- Y3CoAl3Si2 (P31m), neutral Co-on-Si antisite, 27-atom cell: vdW-DF-cx density of states within about 0.4 eV of the Fermi level 0.455 states/eV per atom
- intermetallic Ca2MgPt4Al3 (P-4m2), neutral Pt monovacancy (site 3 of 3), pure-element reservoirs, 40-atom supercell: rev-vdW-DF2 (remark: doubtful: it includes the strain energy of another functional's geometry) formation energy 2.62 eV
- cadmium tin oxide CdSnO2 (Pm), neutral O monovacancy (site 2 of 6), pure-element reservoirs, 24-atom supercell: rev-vdW-DF2 formation energy 3.21 eV
- Hf3Zr2CN4 (R3m), neutral Hf monovacancy (site 2 of 3), pure-element reservoirs, 30-atom supercell: MACE-MPA-0 (machine-learned potential) formation energy 4.52 eV